First-principles data

[linear response in PBEsol] lanthanum indium iodide La2In2I (P63/mmc): electron-phonon coupling λ = 0.31